Tl2Hg5Te6 (C2/c); r2SCAN; density 7.12 g/cm³; energy relative to the most stable decomposition products 70 meV atom⁻¹; cohesive energy 1.72 eV/atom
K3MoReO8 (R3m); r2SCAN; density 3.93 g/cm³; energy relative to the most stable decomposition products 4 meV atom⁻¹; cohesive energy 5.13 eV/atom
CaHfF6 (P3); r2SCAN; density 3.50 g/cm³; cohesive energy 5.79 eV/atom
K2NiPtO6 (C2/c); r2SCAN+U; density 4.92 g/cm³; energy relative to the most stable decomposition products 138 meV atom⁻¹
Fr6Te2BrCl (P4mm); r2SCAN+rVV10; density 5.44 g/cm³; energy relative to the most stable decomposition products 37 meV atom⁻¹
NaB2F7 (C2); r2SCAN; density 2.07 g/cm³; energy relative to the most stable decomposition products 6 meV atom⁻¹; cohesive energy 5.06 eV/atom
trisodium yttrium hexafluoride (P2_1/c); PBE; density 3.01 g/cm³; energy relative to the most stable decomposition products 20 meV atom⁻¹; cohesive energy 4.71 eV/atom
KMg4Bi3 (Cmcm); r2SCAN+rVV10; density 5.06 g/cm³; cohesive energy 2.43 eV/atom